| formula | symmetry | experimental value | functional | ε(0) |
|---|---|---|---|---|
| InAlO3 | P63/mmc | - | HSE06 | 10 |
| claudetite I (As<sub>2</sub>O<sub>3</sub>) | - | As2O3 (senarmontite type, Fd-3m): static permittivity 3.3 | r2SCAN+rVV10 | 7 |
| SrAl<sub>2</sub>SiO<sub>3</sub>N<sub>2</sub> | #19 | - | r2SCAN | 11 |
| barium hafnium nitride (BaHfN<sub>2</sub>) | #129 | - | r2SCAN | 28 |
| Sr2Al6O11 | Pnnm | - | r2SCAN | 11 |
| TaBO<sub>4</sub> | #141 | - | r2SCAN | 14 |
| inverse spinel MgIn<sub>2</sub>O<sub>4</sub> | #74 | - | r2SCAN | 10 |
| MnZr(BO<sub>3</sub>)<sub>2</sub> | #148 | - | r2SCAN+U, with HSE06's ε∞ | 13 |
| actinium cobalt oxide (Ac<sub>3</sub>CoO<sub>6</sub>) | #36 | - | r2SCAN, with HSE06's ε∞ | 16 |
| scheelite-type CaMoO4 | I41/a | static permittivity 9.5 (ceramic, microwave frequency, sintered with Y2O3-Li2O aid) | r2SCAN | 11 |
| rubidium yttrium oxide (RbYO<sub>2</sub>) | #166 | - | r2SCAN | 14 |
| calcium vanadium oxide (Ca<sub>3</sub>V<sub>2</sub>O<sub>7</sub>) | #36 | - | r2SCAN+U, with HSE06's ε∞ | 31 |